Computed values

[r²SCAN] Mn2Sr2OTe2F2 (space group I4/mmm), -1.5% uniaxial deformation along [110]: highest spin magnetic moment among all atomic sites = 4.128 Bohr magnetons, E_strained − E_unstrained = 1.417 meV atom⁻¹, σ_uniaxial (tensile > 0) = -1.498 GPa
[GGA-PBEsol] ordered Mg0.5Hg0.5SiAs1.5P0.5 (space group P1): polycrystalline transverse sound velocity = 2.526 km s⁻¹, Debye temperature from elastic constants = 296.4 K
[r²SCAN] InAl2Ag3Zr6 (space group Cmmm): avg. distance from In to its 12 NNs = 3.056 Å
[r²SCAN] CaLuSeS (space group R3m): formation enthalpy = -2.2 eV atom⁻¹
[GGA-PBEsol] Ag3ZrY2 (space group P-3m1): V/N = 22 Å³ per atom
[evGW0@r²SCAN] MgZn2S2Se (space group P3m1): calculated minimum direct energy gap = 3.334 eV
[SevenNet-0 (machine-learned potential)] ZnPdPtZr (space group F-43m): lowest Γ-point phonon frequency excluding acoustic modes (imaginary reported as negative) = 46.90 cm⁻¹
[r²SCAN] Cd2CaRb2Te4 (space group C2/m), using the Cs2CaCd2Te4 cell parameters: mean nearest-neighbour (NN) spacing = 3.095 Å, average nearest-neighbor distance at the 10-coordinate Rb site = 4.025 Å